First-principles data

amorphous SiO2 film surface with an areal OH density of 4.1/nm², MoCl5 adsorbed on a full inhibitor layer of acetic acid (bound by AcOH + OH* → C2H3O2* + H2O; 3.4 per nm²), 1.45 nm² cell, gas at 10 Pa by transition-state theory on rev-vdW-DF2//r2SCAN+rVV10 (remark: not checked against measurements; one patch of a glass that a learned potential made; the slab has a lower form; with estimated vibrations) → log10 of the equilibrium fractional coverage by the intact molecule, ignoring reactions (400 °C) -6.5